BaCeK₂Se₄ (P2/m, monoclinic); r2SCAN+rVV10 shifted to the HSE06 gap; refractive index at 35° from [001] at a wavelength of 589 nm: 2.40; refractive index n_b at 589 nm: 2.88; index of refraction at 589 nm along a principal axis tilted 16° from a: 2.96
BiLaNa₂S₄ (P2/m, monoclinic); r2SCAN shifted to the HSE06 gap + spin-orbit coupling; index of refraction at 589 nm approximately perpendicular to the bc-plane: 2.74; refractive index at 5° from [001] at a wavelength of 589 nm: 2.99; refractive index n_b at 589 nm: 3.06
Ca₂NpO₆V (P2₁/c, monoclinic); r2SCAN shifted to the HSE06 gap; refractive index n_c at 589 nm: 3.03; refractive index n_b at 589 nm: 3.06; RI (589 nm, ⊥ bc plane): 3.16
ClF₃Sr₂ (P-3m1, trigonal); r2SCAN shifted to the HSE06 gap; ordinary refractive index at 589 nm: 1.62; refractive index n_c at 589 nm: 1.60
Na₂PdRh₂Se₆ (C2/m, monoclinic); r2SCAN shifted to the HSE06 gap; refractive index approximately perpendicular to (001) at a wavelength of 589 nm: 2.33; refractive index n_b at 589 nm: 3.64; index of refraction at 589 nm along a principal axis tilted 5° from a: 3.97
Na3Nd2TbSe6 (C2/m); r2SCAN+rVV10 shifted to the HSE06 gap; index of refraction at 589 nm for light polarized perpendicular to the ab-plane: 2.44; refractive index n_b at 589 nm: 2.62; a-axis refractive index at 589 nm: 2.62
Pb(OH)Cl (Pnma); r2SCAN shifted to the HSE06 gap; a-axis refractive index at 589 nm: 2.07; refractive index n_b at 589 nm: 2.13; refractive index n_c at 589 nm: 2.14
C₁₅H₁₄BrN₃O₂S (P-1, triclinic); r2SCAN+rVV10 shifted to the HSE06 gap; refractive index at 589 nm for light polarized at 39° to b: 1.68; index of refraction at 589 nm along a principal axis tilted 35° from a: 1.98; refractive index at 32° from [001] at a wavelength of 589 nm: 2.33
LiMnIO6 (P312); r2SCAN shifted to the HSE06 gap; ordinary refractive index at 589 nm: 2.21; refractive index n_c at 589 nm: 1.96
BiSe2 (P1); r2SCAN+rVV10 shifted to the HSE06 gap; refractive index at 14° from [001] at a wavelength of 589 nm: 4.60; refractive index at 589 nm for light polarized at 43° to b: 5.18; index of refraction at 589 nm along a principal axis tilted 31° from a: 5.25
Ac2BiH3 (C2/m); r2SCAN shifted to the HSE06 gap + spin-orbit coupling; refractive index n_b at 589 nm: 3.12; index of refraction at 589 nm along a principal axis tilted 4° from a: 3.24; refractive index approximately perpendicular to (001) at a wavelength of 589 nm: 4.17
In2Te2S (I41md); r2SCAN+rVV10 shifted to the HSE06 gap; ordinary refractive index at 589 nm: 2.99; refractive index n_c at 589 nm: 2.69
C₂H₆MgO₆ (Pbca, orthorhombic); r2SCAN+rVV10 shifted to the HSE06 gap; a-axis refractive index at 589 nm: 1.46; refractive index n_b at 589 nm: 1.60; refractive index n_c at 589 nm: 1.58
gamma-HMnO₂; r2SCAN+U shifted to the HSE06 gap; refractive index n_b at 589 nm: 2.03; index of refraction at 589 nm along a principal axis tilted 26° from a: 2.18; refractive index at 50° from [001] at a wavelength of 589 nm: 2.31; vs expt.: refractive index = 2.25 (manganite, at 589 nm)
Cd₂O₈Sn₃ (C2/m, monoclinic); r2SCAN shifted to the HSE06 gap; index of refraction at 589 nm along a principal axis tilted 28° from a: 1.95; refractive index at 11° from [001] at a wavelength of 589 nm: 1.98; refractive index n_b at 589 nm: 1.99
HgI₄Zr₂ (C2/m, monoclinic); r2SCAN+rVV10 shifted to the HSE06 gap; RI (589 nm, ⊥ bc plane): 2.77; refractive index n_b at 589 nm: 3.33; refractive index n_c at 589 nm: 3.59